Calculated properties

Crystal  Case  Functional  Remark  Result
otherwise H-terminated Si(001)-(2×1) with rebonded SB steps  reaction C2H2(g) → C2H2* (addition to dangling bonds; one C atom bonds to each site) at the two atoms of the upper terrace's last dimer (bare Si and bare Si), 4.73 nm² cell  rev-vdW-DF2//r2SCAN+rVV10  r2SCAN+rVV10 missed its lab check on barriers; its electronic state is in doubt  activation barrier (from the adsorbed state) -0.13 eV; transition-state energy (relative to the separated reactants) -0.64 eV; reverse barrier 2.24 eV; overall barrier (largest rise from any state to a later one) 0.00 eV
amorphous SiO₂ with a surface OH concentration of 4.1 × 10¹⁴ cm⁻²  etch step (*O)2SiF2 + CF2(g) → (*O)SiF2-CF2-*O (CF2 inserting into the Si-O back bond; once the site has reacted with 1 HF), at a site with one Si that starts bonded to F at 1.57, F at 1.58, O at 1.59 and O at 1.61 Å, whose 1.61 Å bond breaks, 1.45 nm² cell  r2SCAN+rVV10  this method missed its lab check on barriers; one patch of a glass that a learned potential made; one site of one small amorphous model; the surface is metastable, as it has a lower form  activation barrier (from the adsorbed state) 0.59 eV; transition-state energy (relative to the separated reactants) 0.21 eV; reverse barrier 1.20 eV
amorphous Al2O3 with 7.2 OH per nm²  reaction O-H* + AlMe2(OiPr) → O-AlMe(OiPr)* + CH4 (AlMe2(OiPr) = isopropoxodimethylaluminium), 1.11 nm² cell  rev-vdW-DF2//r2SCAN+rVV10  r2SCAN+rVV10 missed its lab check on barriers; includes a surface proton's move; one patch of a glass that a learned potential made; the slab has a lower form  activation barrier (from the adsorbed state) 0.71 eV
bare hexagonal La2O3(0001)  reaction MoO2Cl2 → MoO2Cl* + Cl* (dissociative adsorption), 1.20 nm² cell  rev-vdW-DF2//r2SCAN+rVV10  r2SCAN+rVV10 missed its lab check on barriers; a higher saddle may lie on the way; a lower path may exist; the saddle covers only a later part of the step  activation barrier (from the adsorbed state) 0.46 eV; transition-state energy (relative to the separated reactants) -1.75 eV; reverse barrier 0.96 eV; overall barrier (largest rise from any state to a later one) 0.46 eV